Simulation summary

PBEsol run on AuRb2Br in #166 finished: single-crystal elastic constant C33 = 17.55 GPa, single-crystal elastic constant C44 = 9.99 GPa, Poisson's ratio (Voigt–Reuss–Hill average) = 0.296, aggregate compressional wave velocity VP = 2.095 km/s, vt (polycrystal) = 1.127 km/s, ΘD (elastic) = 109.1 K
PBEsol run on Sc2Sr3O5Se in #123 finished: single-crystal elastic constant C33 = 109.2 GPa, single-crystal elastic constant C44 = 27.32 GPa, Poisson's ratio (Voigt–Reuss–Hill average) = 0.304, aggregate compressional wave velocity VP = 5.513 km/s, vt (polycrystal) = 2.925 km/s, ΘD (elastic) = 384.2 K
r2SCAN run on Sn3Mg3S4Se2 in #156 finished: single-crystal elastic constant C33 = 111.8 GPa, single-crystal elastic constant C44 = 42.22 GPa, Poisson's ratio (Voigt–Reuss–Hill average) = 0.282, aggregate compressional wave velocity VP = 4.799 km/s, vt (polycrystal) = 2.643 km/s, ΘD (elastic) = 312.9 K
PBEsol run on Lu2O2Te in P-3m1 finished: single-crystal elastic constant C33 = 212.7 GPa, single-crystal elastic constant C44 = 76.34 GPa, Poisson's ratio (Voigt–Reuss–Hill average) = 0.255, aggregate compressional wave velocity VP = 4.551 km/s, vt (polycrystal) = 2.610 km/s, ΘD (elastic) = 333.0 K
PBEsol run on Ga2Au2YMg in #164 finished: single-crystal elastic constant C33 = 92.78 GPa, single-crystal elastic constant C44 = 30.88 GPa, ħω_p (directional average) = 6.002 eV, ωp (basal plane) = 5.741 eV, intraband plasma frequency ωp (E ∥ c) = 6.491 eV, bulk resistivity × MFP, directional mean = 10.65 10⁻¹⁶ Ω m²
HSE06 run on InZnAu4La in #119 finished: single-crystal elastic constant C33 = 175.8 GPa, single-crystal elastic constant C44 = 25.16 GPa, Poisson's ratio (Voigt–Reuss–Hill average) = 0.358, aggregate compressional wave velocity VP = 3.348 km/s, vt (polycrystal) = 1.575 km/s, ΘD (elastic) = 193.9 K
BEEF-vdW run on Mo2LaCsO8 in #164 finished: single-crystal elastic constant C33 = 13.93 GPa, single-crystal elastic constant C44 = 11.05 GPa, Poisson's ratio (Voigt–Reuss–Hill average) = 0.235, aggregate compressional wave velocity VP = 2.950 km/s, vt (polycrystal) = 1.737 km/s, ΘD (elastic) = 198.2 K
PBEsol run on Al2LaCaSi2 in #164 finished: single-crystal elastic constant C33 = 76.69 GPa, single-crystal elastic constant C44 = 53.22 GPa, ħω_p (directional average) = 3.472 eV, ωp (basal plane) = 3.639 eV, intraband plasma frequency ωp (E ∥ c) = 3.111 eV, bulk resistivity × MFP, directional mean = 19.94 10⁻¹⁶ Ω m²
PBEsol run on TaNi6In in P4/mmm finished: single-crystal elastic constant C33 = 300.0 GPa, single-crystal elastic constant C44 = 125.1 GPa, Poisson's ratio (Voigt–Reuss–Hill average) = 0.287, aggregate compressional wave velocity VP = 5.584 km/s, vt (polycrystal) = 3.052 km/s, ΘD (elastic) = 440.8 K
PBEsol run on Mg2MoPt3 in P4/mmm finished: single-crystal elastic constant C33 = 246.3 GPa, single-crystal elastic constant C44 = 99.92 GPa, ħω_p (directional average) = 5.700 eV, ωp (basal plane) = 6.203 eV, intraband plasma frequency ωp (E ∥ c) = 4.531 eV, bulk resistivity × MFP, directional mean = 11.41 10⁻¹⁶ Ω m²
HSE06 run on InZn2Y3 in #123 finished: single-crystal elastic constant C33 = 92.45 GPa, single-crystal elastic constant C44 = 55.02 GPa, Poisson's ratio (Voigt–Reuss–Hill average) = 0.234, aggregate compressional wave velocity VP = 4.419 km/s, vt (polycrystal) = 2.602 km/s, ΘD (elastic) = 296.6 K
PBEsol run on ZnAgAu2Sc2Mg2 in #115 finished: single-crystal elastic constant C33 = 119.5 GPa, single-crystal elastic constant C44 = 60.63 GPa, Poisson's ratio (Voigt–Reuss–Hill average) = 0.322, aggregate compressional wave velocity VP = 4.189 km/s, vt (polycrystal) = 2.146 km/s, ΘD (elastic) = 273.9 K
HSE06 run on Ga2Ir2La in #139 finished: single-crystal elastic constant C33 = 186.7 GPa, single-crystal elastic constant C44 = 59.09 GPa, Poisson's ratio (Voigt–Reuss–Hill average) = 0.277, aggregate compressional wave velocity VP = 4.275 km/s, vt (polycrystal) = 2.373 km/s, ΘD (elastic) = 295.9 K
r2SCAN run on SnCd2Mg in #123 finished: single-crystal elastic constant C33 = 78.14 GPa, single-crystal elastic constant C44 = 8.99 GPa, Poisson's ratio (Voigt–Reuss–Hill average) = 0.397, aggregate compressional wave velocity VP = 3.194 km/s, vt (polycrystal) = 1.318 km/s, ΘD (elastic) = 157.1 K
PBEsol run on InLa2MgN in #123 finished: single-crystal elastic constant C33 = 92.22 GPa, single-crystal elastic constant C44 = 59.25 GPa, ħω_p (directional average) = 2.635 eV, ωp (basal plane) = 2.674 eV, bulk resistivity × MFP, directional mean = 32.47 10⁻¹⁶ Ω m², (ρλ)_ab = 30.62 10⁻¹⁶ Ω m²
rVV10 run on Zr4HfS3Se7 in #156 finished: single-crystal elastic constant C33 = 43.48 GPa, single-crystal elastic constant C44 = 10.68 GPa, Poisson's ratio (Voigt–Reuss–Hill average) = 0.240
PBEsol run on Ni2YGeAs in #107 finished: single-crystal elastic constant C33 = 207.5 GPa, single-crystal elastic constant C44 = 67.56 GPa, Poisson's ratio (Voigt–Reuss–Hill average) = 0.309, aggregate compressional wave velocity VP = 5.273 km/s, vt (polycrystal) = 2.772 km/s, ΘD (elastic) = 369.9 K
PBEsol run on Zn3Cu2Ta in #123 finished: single-crystal elastic constant C33 = 161.2 GPa, single-crystal elastic constant C44 = 110.3 GPa, ħω_p (directional average) = 6.174 eV, ωp (basal plane) = 6.681 eV, intraband plasma frequency ωp (E ∥ c) = 5.008 eV, bulk resistivity × MFP, directional mean = 10.03 10⁻¹⁶ Ω m²
PBEsol run on CdRu2Y3 in #123 finished: single-crystal elastic constant C33 = 108.1 GPa, single-crystal elastic constant C44 = 35.78 GPa, ħω_p (directional average) = 4.943 eV, ωp (basal plane) = 5.045 eV, intraband plasma frequency ωp (E ∥ c) = 4.731 eV, bulk resistivity × MFP, directional mean = 11.71 10⁻¹⁶ Ω m²
PBEsol run on SnTiZr in #129 finished: single-crystal elastic constant C33 = 213.3 GPa, single-crystal elastic constant C44 = 55.23 GPa, ħω_p (directional average) = 3.509 eV, ωp (basal plane) = 4.039 eV, intraband plasma frequency ωp (E ∥ c) = 2.076 eV, bulk resistivity × MFP, directional mean = 13.61 10⁻¹⁶ Ω m²
PBEsol run on CaZnRuSi2 in I-4m2 finished: single-crystal elastic constant C33 = 193.9 GPa, single-crystal elastic constant C44 = 67.92 GPa, Poisson's ratio (Voigt–Reuss–Hill average) = 0.291, aggregate compressional wave velocity VP = 5.976 km/s, vt (polycrystal) = 3.244 km/s, ΘD (elastic) = 423.3 K
PBEsol run on TaCaO3 in #161 finished: single-crystal elastic constant C33 = 147.4 GPa, single-crystal elastic constant C44 = 81.56 GPa, Poisson's ratio (Voigt–Reuss–Hill average) = 0.351, aggregate compressional wave velocity VP = 5.717 km/s, vt (polycrystal) = 2.741 km/s, ΘD (elastic) = 397.7 K
r2SCAN run on LuY2Mg3 in #123 finished: single-crystal elastic constant C33 = 60.95 GPa, single-crystal elastic constant C44 = 48.22 GPa, Poisson's ratio (Voigt–Reuss–Hill average) = 0.247
PBEsol run on TlCs4Br5 in #79 finished: single-crystal elastic constant C33 = 26.33 GPa, single-crystal elastic constant C44 = 2.86 GPa, Poisson's ratio (Voigt–Reuss–Hill average) = 0.308, aggregate compressional wave velocity VP = 2.175 km/s, vt (polycrystal) = 1.146 km/s, ΘD (elastic) = 107.8 K
HSE12 run on PtNb2 in #140 finished: single-crystal elastic constant C33 = 478.1 GPa, single-crystal elastic constant C44 = 115.8 GPa, Poisson's ratio (Voigt–Reuss–Hill average) = 0.299, aggregate compressional wave velocity VP = 5.653 km/s, vt (polycrystal) = 3.028 km/s, ΘD (elastic) = 388.1 K
PBEsol run on CuNi2PdSc4 in #166 finished: single-crystal elastic constant C33 = 183.7 GPa, single-crystal elastic constant C44 = 46.02 GPa, Poisson's ratio (Voigt–Reuss–Hill average) = 0.322, aggregate compressional wave velocity VP = 5.431 km/s, vt (polycrystal) = 2.784 km/s, ΘD (elastic) = 367.5 K
PBEsol run on Mg2K2PSb in #99 finished: single-crystal elastic constant C33 = 40.43 GPa, single-crystal elastic constant C44 = 13.27 GPa, Poisson's ratio (Voigt–Reuss–Hill average) = 0.227, aggregate compressional wave velocity VP = 4.293 km/s, vt (polycrystal) = 2.550 km/s, ΘD (elastic) = 277.3 K
PBEsol run on Ru3V2 in #139 finished: single-crystal elastic constant C33 = 382.4 GPa, single-crystal elastic constant C44 = 102.4 GPa, Poisson's ratio (Voigt–Reuss–Hill average) = 0.328, aggregate compressional wave velocity VP = 6.335 km/s, vt (polycrystal) = 3.202 km/s, ΘD (elastic) = 450.6 K
PBEsol run on CuRu5 in #187 finished: single-crystal elastic constant C33 = 521.8 GPa, single-crystal elastic constant C44 = 115.5 GPa, ħω_p (directional average) = 6.688 eV, ωp (basal plane) = 7.460 eV, intraband plasma frequency ωp (E ∥ c) = 4.786 eV, bulk resistivity × MFP, directional mean = 6.014 10⁻¹⁶ Ω m²
PBEsol run on Zr3IrZnNiAl3 in P-6 finished: single-crystal elastic constant C33 = 175.8 GPa, single-crystal elastic constant C44 = 99.75 GPa, Poisson's ratio (Voigt–Reuss–Hill average) = 0.307, aggregate compressional wave velocity VP = 5.531 km/s, vt (polycrystal) = 2.918 km/s, ΘD (elastic) = 381.1 K
HSE06 run on Tl3Pd2 in #164 finished: single-crystal elastic constant C33 = 136.2 GPa, single-crystal elastic constant C44 = 22.09 GPa, Poisson's ratio (Voigt–Reuss–Hill average) = 0.355, aggregate compressional wave velocity VP = 2.839 km/s, vt (polycrystal) = 1.347 km/s, ΘD (elastic) = 160.4 K
HSE06 run on AlTi4Ge in #97 finished: single-crystal elastic constant C33 = 298.1 GPa, single-crystal elastic constant C44 = 109.5 GPa, Poisson's ratio (Voigt–Reuss–Hill average) = 0.236, aggregate compressional wave velocity VP = 7.140 km/s, vt (polycrystal) = 4.199 km/s, ΘD (elastic) = 545.7 K